Calculated properties

Within r²SCAN, B4 H1 Mn4 in Pmm2 is found to have a formation enthalpy of -0.3 eV atom⁻¹. Br2 Cs1 K7 in R-3m was studied in r²SCAN, where its formation enthalpy equals -0.8 eV atom⁻¹. Within PBEsol, Ba3 Pd2 S1 in Cmmm is found to have a formation enthalpy of -1.0 eV atom⁻¹. Be3Ta2N4 in P-6m2 was studied in r²SCAN, where its formation enthalpy equals -1.2 eV atom⁻¹. LiSc2MgZn2Ga4Al14 in P4mm was studied in r²SCAN, where its formation enthalpy equals -0.2 eV atom⁻¹. WRh2 in P21/m was studied in r²SCAN, where its formation enthalpy equals -0.2 eV atom⁻¹. Within r2SCAN+D4, 2H-molybdenum disulfide in P6_3/mmc is found to have a formation enthalpy of -1.0 eV atom⁻¹. In experiments on MoS2 (P63/mmc), the formation enthalpy is -275.4 kJ/mol (298 K). Within r2SCAN+U, Ti2O3 (titanium(III) oxide) in Pca2_1 is found to have a formation enthalpy of -3.1 eV atom⁻¹. In the lab, Ti2O3 (β, R-3c) shows a formation enthalpy of -1520.9 kJ/mol (298 K). Hf1 N4 Ta3 in P-6m2 was studied in r²SCAN, where its formation enthalpy equals -1.3 eV atom⁻¹. Within r²SCAN, Al6 Nb1 in R-3 is found to have a formation enthalpy of -0.1 eV atom⁻¹. B4 C1 Ti3 in R-3m was studied in r²SCAN, where its formation enthalpy equals -1.1 eV atom⁻¹. Within HSE06, Ir2 Rh1 in C2/m is found to have a formation enthalpy of 0.0 eV atom⁻¹.